We ran Stillinger-Weber (force field) on CdZn2STe2 (space group No. 119) (uniaxial strain ε = +1.5% along [001]) (remark: without LO-TO splitting) and found that its maximum zone-center phonon frequency (no LO-TO splitting) is 406 cm^-1.
When MgAl2GeO6 (space group No. 146) is calculated with r2SCAN meta-GGA (remark: without LO-TO splitting), the maximum zone-center phonon frequency (no LO-TO splitting) is 741 cm^-1.
We ran HSE06 hybrid DFT on Mo2NiRh (space group No. 65) (remark: without LO-TO splitting) and found that its maximum zone-center phonon frequency (no LO-TO splitting) is 247 cm^-1.
When SrK2SiS3Se (space group No. 1) is calculated with PET-MAD-S 1.6 (machine-learned potential) (remark: without LO-TO splitting), the maximum zone-center phonon frequency (no LO-TO splitting) is 514 cm^-1.
When Cs3At2IBr3Cl3 (space group No. 8) (cell parameters taken from Fr3At2IBr3Cl3) is calculated with r2SCAN meta-GGA (remark: without LO-TO splitting), the maximum zone-center phonon frequency (no LO-TO splitting) is 233 cm^-1.
We ran PET-OMat-S (machine-learned potential) on Sc6Au4AlIn (space group No. 139) (remark: without LO-TO splitting) and found that its maximum zone-center phonon frequency (no LO-TO splitting) is 269 cm^-1.
We ran HSE06 hybrid DFT on Na2LaBiSe4 (space group No. 10) (remark: without LO-TO splitting) and found that its maximum zone-center phonon frequency (no LO-TO splitting) is 181 cm^-1.
We ran r2SCAN+D4 on AlGa3O4 (space group No. 5) (remark: without LO-TO splitting) and found that its maximum zone-center phonon frequency (no LO-TO splitting) is 702 cm^-1.